First-principles data

Calculations on Au2Pt [#164] with r2SCAN+D4 yield a bulk modulus B_0 of 200 GPa.
With PBEsol, we obtain for SmPd2Pb [Pmma] a modulus of rigidity (G) of 29 GPa and an E-modulus of 78 GPa.
With an optimally tuned hybrid (PBE-based, with a spin-orbit correction), we obtain for Ag2LiS4Sb [#82] a theoretical difference between the minimum direct gap and the fundamental gap with the optimally tuned hybrid functional of 0.00 eV.
With r2SCAN, we obtain for KSr2GdSn12O16 [P3] an E_form of -1.8 eV atom⁻¹.
With HSE06 with spin-orbit coupling where it matters, over all directions, we obtain for Al5Ga2IrO12 [#2] (carriers: electrons) an electron effective mass of 0.41 m0.
With r2SCAN+rVV10, we obtain for Ca2O3 [#13] a modulus of rigidity (G) of 57 GPa and an E-modulus of 146 GPa.
With r2SCAN, we obtain for the (10-14) surface of magnesium hafnate (MgHfO3) [#161] (remark: may be polar) a surface formation energy of 1.9 J/m2.
Calculations on La2MnHfW6O24 [P1] with r2SCAN yield a volumetric mass density of 7.08 g cm⁻³, an energy relative to competing phases of 54 meV per atom and a cohesive energy of the solid of 6.59 eV atom⁻¹.